Q: What does DFT-PBEsol give for EuBrI (Pnma)?
A: The largest local magnetic moment (spin contribution) is 6.920 Bohr magnetons.

Q: What does HISS give for TiAuAl (F-43m, no. 216)?
A: The volume per atom is 18.3 Å³ per atom.

Q: What does hybrid DFT (HSE06) give for Ag incorporated on the Cu sublattice in YCuSTe (R-3m, no. 166) (25% Ag substitution)?
A: The theoretical widest gap in the density of states around E<sub>F</sub> is 2.013 eV and the theoretical ε(lowest unoccupied) − ε(highest occupied) is 2.013 eV.

Q: What does hybrid DFT (HSE06) give for FePd2Pt2 (Cm)?
A: The formation energy per atom is -0.31 eV/atom.

Task: estimate the PET-OMAD-S (machine-learned potential) result for a neutral C vacancy defect (next to 6 Nb) in Hf<sub>2</sub>TaNb<sub>3</sub>C<sub>6</sub> (P-3m1, no. 164) (48-atom supercell, elemental reference states).
Answer: formation enthalpy 0.12 eV

Task: estimate the SCAN result for Sr incorporated on the Na sublattice in NaBC (P6<sub>3</sub>/mmc, no. 194) (7.14% Sr substitution) (remark: doubtful).
Answer: M<sub>tot</sub> per cell 0.049 Bohr magnetons and largest local magnetic moment (spin contribution) 0.006 Bohr magnetons

Task: estimate the hybrid DFT (HSE06) result for a neutral Mg vacancy defect (next to 4 Al and 8 Mg) in ordered Mg<sub>3</sub>In<sub>0.5</sub>Al<sub>0.5</sub> (P4/mmm, no. 123) (32-atom host supercell).
Answer: D(E) averaged from about 0.4 eV below to about 0.4 eV above E<sub>F</sub> 0.374 states/eV per atom

Q: What does DFT (r2SCAN) give for Ti<sub>3</sub>VO<sub>8</sub> (C222, no. 21)?
A: The largest local magnetic moment (spin contribution) is 0.917 Bohr magnetons and the formation energy referenced to the I41/amd phases of TiO<sub>2</sub> and VO<sub>2</sub> is 18.48 meV atom⁻¹.

Q: What does DFT-PBEsol give for As substituting for Se in Ga2SSeTe (Cc) (1 in 6)?
A: The substitutional energy is 1.57 eV.

Task: estimate the TM result for Cd<sub>4</sub>ZnS<sub>4</sub>Te (Imm2, no. 44) (remark: doubtful: it includes the strain energy of another functional's geometry).
Answer: formation energy per atom -0.54 eV/atom

Q: What does DFT-PBEsol give for Hg incorporated on the Tl sublattice in KTlTe<sub>5</sub> (Cm, no. 8) (1 in every 4 substituted)?
A: The theoretical ε(lowest unoccupied) − ε(highest occupied) is 0.000 eV.

Task: estimate the DFT (r2SCAN) result for In substituting for Ga in Ba3Ga2Al3 (P63/mmc) (1 in 8).
Answer: D(E) averaged from about 0.4 eV below to about 0.4 eV above E<sub>F</sub> 0.405 states/eV per atom

Task: estimate the PET-OMat-S (machine-learned potential) result for Mg<sub>2</sub>PbCu<sub>2</sub>In<sub>2</sub> (C2/m, no. 12).
Answer: volume per atom 21.4 Å³ per atom

Task: estimate the hybrid DFT (HSE06) result for the (110) surface of Fe2Pd3Au (P4/mmm) (5.8 Å film) (remark: doubtful).
Answer: D(E) averaged from about 0.2 eV below to about 0.2 eV above E<sub>F</sub> 0.293 states/eV per atom and electron spin polarization in an energy window around E<sub>F</sub> -22.48 %

Q: What does DFT-PBEsol give for Sc<sub>4</sub>RuPd<sub>3</sub> (P4/mmm, no. 123)?
A: The lowest ω<sub>opt</sub>(Γ) (< 0 if imaginary) is 65.01 cm^-1.

Q: What does DFT (r2SCAN) give for a neutral Pd vacancy defect in a sheet of Pd<sub>2</sub>Se<sub>3</sub> (20-site supercell, μ_Pd at the Pd-rich limit)?
A: The formation enthalpy is 2.07 eV.

Task: estimate the hybrid DFT (HSE06) result for Sc<sub>4</sub>InGaON<sub>5</sub> (P1, no. 1) (near configuration) (remark: doubtful: the k-mesh, or the interpolation on it, may be too coarse).
Answer: theoretical widest gap in the density of states around E<sub>F</sub> 2.070 eV

Task: estimate the DFT-PBEsol result for Mn2ZnGa (Fm-3m).
Answer: D(E) averaged from about 0.2 eV below to about 0.2 eV above E<sub>F</sub> 0.625 states/eV per atom, mean Fermi velocity ⟨v<sub>F</sub>⟩ 3.071 10⁵ m/s, electron spin polarization in an energy window around E<sub>F</sub> -57.86 %, isotropic shear modulus μ (Hill approximation) 34.79 GPa, VRH Young's modulus 97.07 GPa and C<sub>11</sub> 155.1 GPa

Task: estimate the mBEEF result for P substituting for O (4-fold site) in SrSnO3 (Imma) (2.78% P).
Answer: M<sub>tot</sub> per cell 1 Bohr magnetons and largest local magnetic moment (spin contribution) 0.361 Bohr magnetons

Task: estimate the hybrid DFT (HSE06) result for Br incorporated on the Te sublattice (site 2 of 2) in Sn<sub>6</sub>S<sub>2</sub>SeTe<sub>3</sub> (C2/m, no. 12) (1 in every 9 substituted) (remark: doubtful: it includes the strain energy of another functional's geometry).
Answer: substitutional energy -0.21 eV

Task: estimate the GAM result for Y substituting for Zr (site 1 of 4) in Zr5Te6 (P-3m1) (1 in 15) (remark: doubtful: it includes the strain energy of another functional's geometry).
Answer: substitutional energy -0.19 eV

Q: What does DFT (r2SCAN) give for the (100) facet of MnPt<sub>7</sub>Si<sub>2</sub> (I4/mmm, no. 139) (3.9 Å thick film) (remark: not the ground state)?
A: The work function φ is 5.12 eV.

Task: estimate the DFT-PBEsol result for CsLiCd<sub>3</sub>O<sub>4</sub> (Cm, no. 8).
Answer: incompressibility 74 GPa

Q: What does DFT (r2SCAN) give for S substituting for I in a sheet of LaPtI (1 in 8)?
A: The theoretical widest gap in the density of states around E<sub>F</sub> is 0.905 eV and the theoretical ε(lowest unoccupied) − ε(highest occupied) is 0.000 eV.